Computed values

According to r2SCAN meta-GGA, TaBiBa₂O₆ in R3̄, no. 148 has an oxygen electric field gradient (Vzz) of 2.40 ×10²¹ V/m², an EFG asymmetry (O) of 0.33, an absolute value of eQV_zz/h at the oxygen nucleus of 1.48 MHz and a highest NQR transition frequency for O of 0.436 MHz. According to r2SCAN+rVV10, NaHg2GaCl4 in P1 has a mh* (∥ a) of 0.30 m0, a hole effective mass at 16° from the normal to the ac plane of 0.93 m0 and an effective mass of holes along c* of 12 m0. At the r2SCAN meta-GGA level, SnPdHf in P6₃mc, no. 186 shows an interband ε2 averaged over 800–2500 nm of 15. At the r2SCAN+U level, W₈Sn₅O₂₂ in P6₃/m, no. 176 shows a mean net atomic charge of Sn from Bader analysis of 1.48 e, a mean net atomic charge of W from Bader analysis of 2.37 e and a mean net atomic charge of O from Bader analysis of -1.20 e. According to r2SCAN+rVV10, KNaPo in Pnma has a ΔE_hull of 0.0 meV per atom, a cohesive energy per atom of 2.56 eV atom⁻¹, a ρ of 4.22 g/cm³ and a formation energy per atom including spin-orbit coupling of -0.988 eV atom⁻¹. At the r2SCAN meta-GGA level, Al₂CuLaSi in I4mm, no. 107 (remark: metallic, and in good metals electrons carry most of the heat) shows a B/G ratio of 1.52, a vl of 5.91 km/s, a shear-wave speed cs of 3.50 km/s, a mean sound velocity vm of 3.87 km/s, a ΘD of 435 K and a minimum phonon thermal conductivity of 1.0 W/(m K). According to r2SCAN meta-GGA, InAu₆Mg in Amm2, no. 38 has a modulus of elasticity in shear of 21.5 GPa, an E-modulus of 61.2 GPa, a Poisson's ratio of 0.42, a ρ of 15.4 g/cm³, a bulk modulus B of 129 GPa and a universal elastic anisotropy index of 0.21. According to r2SCAN meta-GGA, AuBiF₆ in P4₁2₁2, no. 92 has an average volume per atom of 16 Å³/atom. At the r2SCAN meta-GGA level, CrZrGe₂ in Pbam, no. 55 shows a d ln μ/d ln V of the magnetic moment μ of 1.98 and a bulk modulus B of 110 GPa. According to r2SCAN meta-GGA, CaMg2Au2Al2 in R-3m has a bare Drude plasma energy of 5.88 eV, a minimum unscreened ħω_p over polarizations of 5.17 eV, a lowest plasmon frequency of 12.32 eV, a −Re(ε)/Im(ε) at a wavelength of 633 nm of 0.89, a solar-weighted absorptance of an optically thick sample of 34 % and a visible transmittance T_vis at a film thickness of 10 nm of 49 %. According to r2SCAN meta-GGA, Cu₂RuMgY₄ in R3̄m, no. 166 has a density of states at the Fermi level of 0.70 per eV per atom. According to r2SCAN shifted to the HSE06 gap, RuYCa₂O₆ in P2₁/c, no. 14 has a principal refractive index at 589 nm (50° from a) of 2.31, a refractive index (589 nm, 26° from c) of 2.34 and a refractive index for 589 nm light polarised at an angle of 23° to the b-axis of 2.39.